Calculated properties

With r²SCAN, we obtain for the (100) facet of tetragonal TiPt7 (I4/mmm) (film 3.9 angstroms in thickness) (remark: doubtful) a DOS within ~0.2 eV of E_F of 1.135 states/eV per atom.